| Compound | Symmetry | System | Theory | Remark | Result |
|---|---|---|---|---|---|
| Rh2Ga2Ge | #164 | - | GGA-PBEsol | - | min. optical phonon freq. at Γ (imag. as negative) 122.6 cm^-1 |
| Ga4NP2As | #115 | - | r²SCAN | - | min. optical phonon freq. at Γ (imag. as negative) 76.21 cm^-1; lattice thermal conductivity (κxx + κyy + κzz)/3 at 300 K 18.81 W m-1 K-1; lattice contribution to the thermal conductivity normal to the c axis at 300 K 20.19 W m-1 K-1; average κL at 300 K (isotopically pure) 19.13 W m-1 K-1 |
| RbLiZnF6 | #149 | ε_[0001] = +0.75%, uniaxial | PET-OMAD-S (machine-learned potential) | - | min. optical phonon freq. at Γ (imag. as negative) 64.01 cm^-1 |
| lithium peroxide | #136 | ε_[100] = +1.6%, uniaxial | r²SCAN | - | min. optical phonon freq. at Γ (imag. as negative) 124.2 cm^-1 |
| CdSnS2 | #12 | biaxial ε∥ = -1.2%, (001) plane | GGA-PBEsol | - | min. optical phonon freq. at Γ (imag. as negative) 71.18 cm^-1 |
| Mg2Hg3S4Se | #160 | - | HSE06 | - | min. optical phonon freq. at Γ (imag. as negative) 20.57 cm^-1 |
| Si5C2Ge3 | R3m | at 2 GPa | r²SCAN | - | min. optical phonon freq. at Γ (imag. as negative) 68.90 cm^-1 |
| CaInSeS | R3m | on the lattice of CaYSeS | HSE12s | - | min. optical phonon freq. at Γ (imag. as negative) 87.91 cm^-1 |
| Zr4Mo | #12 | - | PET-OMAD-S (machine-learned potential) | - | min. optical phonon freq. at Γ (imag. as negative) 76.02 cm^-1 |
| InSbSeTe2 | #12 | ε_[010] = +1%, uniaxial | MACE-MPA-0+D3(BJ) (machine-learned potential) | - | min. optical phonon freq. at Γ (imag. as negative) 36.85 cm^-1 |
| Sn6STe5 | #164 | under biaxial strain of -4.5% in the (10-10) plane, other dimensions fixed | GGA-PBEsol | doubtful: differences from other cells or methods may come from unequal k-meshes, smearings or other settings | min. optical phonon freq. at Γ (imag. as negative) 38.76 cm^-1 |
| SrPd5 | P6/mmm | - | r²SCAN | - | min. optical phonon freq. at Γ (imag. as negative) 61.20 cm^-1 |